DFT results

Q: What does r2SCAN+rVV10 give for the (001) facet of Rb2Sr2Nb3O10 in I4/mmm, #139?
A: The surface energy per unit area is 0.26 J/m².

Task: estimate the DFT-r2SCAN result for the (221) facet of K2HfO3 in Cmcm, #63.
Answer: surface energy per unit area 0.62 J/m²

Task: estimate the DFT-r2SCAN result for the (112) facet of ScTi2Ni4Pd5 in P4/mmm, #123 (no spin).
Answer: surface energy per unit area 2.12 J/m²

Q: What does DFT-r2SCAN give for the (10-14) facet of ScAl7O12 in R3, #146?
A: The surface energy per unit area is 1.77 J/m².

Task: estimate the DFT-r2SCAN result for the (110) facet of TaNb2Re3 in Cmmm, #65.
Answer: surface energy per unit area 3.57 J/m²

Task: estimate the DFT-r2SCAN result for the (331) surface of NiIr7 in Fm-3m.
Answer: surface energy per unit area 2.82 J/m²

Q: What does DFT-r2SCAN give for the (010) facet of CaYAlTiO6 in Pc, #7?
A: The surface energy per unit area is 1.41 J/m².

Q: What does DFT-r2SCAN give for the (100) surface of Ba15EuSc16O40 in Pm?
A: The surface energy per unit area is 0.95 J/m².

Task: estimate the r2SCAN+rVV10 result for the (100) facet of Cd4ZnBe3S8 in Pc, #7.
Answer: surface energy per unit area 0.63 J/m²

Task: estimate the r2SCAN+rVV10 result for the (120) facet of In2Ga3AlAs6 in P1, #1.
Answer: surface energy per unit area 0.72 J/m²

Task: estimate the DFT-r2SCAN result for the (10-3) surface of Ti6BN3 in P21/m.
Answer: surface energy per unit area 2.33 J/m²

Q: What does r2SCAN+rVV10 give for the (10-14) surface of Th2CAs in R-3m?
A: The surface energy per unit area is 1.08 J/m².

Task: estimate the r2SCAN+rVV10 result for the (211) surface of PdPtIn2 in Fm-3m.
Answer: surface energy per unit area 1.27 J/m²

Q: What does DFT-r2SCAN give for the (103) facet of Sr2Fe3CuAs4 in P4_2/mcm, #132?
A: The surface energy per unit area is 0.79 J/m².

Q: What does DFT-r2SCAN give for the (130) surface of Zr5PdGe2 in Cmcm?
A: The surface energy per unit area is 1.82 J/m².

Q: What does DFT-r2SCAN give for the (100) facet of HfTi7N8 in Fm-3m, #225?
A: The surface energy per unit area is 1.49 J/m².

Task: estimate the DFT-r2SCAN result for the (20-1) facet of Ta2Co2GeSi in P2_1/m, #11 (no spin).
Answer: surface energy per unit area 2.76 J/m²

Task: estimate the DFT-r2SCAN result for the (01-13) facet of CuZnTi4N3 in P3m1, #156.
Answer: surface energy per unit area 1.50 J/m²

Task: estimate the DFT-r2SCAN result for the (103) facet of CaPtSn2 in Immm, #71.
Answer: surface energy per unit area 0.69 J/m²

Q: What does DFT-r2SCAN give for the (0001) facet of Zr2Au2N in R-3m, #166?
A: The surface energy per unit area is 1.01 J/m².

Task: estimate the DFT-r2SCAN result for the (121) surface of RbNbTeO6 in Imma (remark: perhaps lowered by a distortion).
Answer: surface energy per unit area 1.03 J/m²

Q: What does DFT-r2SCAN give for the (0001) surface of NaAl3 in P63/mmc?
A: The surface energy per unit area is 0.54 J/m².

Task: estimate the DFT-r2SCAN result for the (11-1) facet of Zn2GaPN4 in Pm, #6.
Answer: surface energy per unit area 1.49 J/m²

Task: estimate the DFT-r2SCAN result for the (102) surface of FeB-type MnB in Pnma.
Answer: surface energy per unit area 2.91 J/m²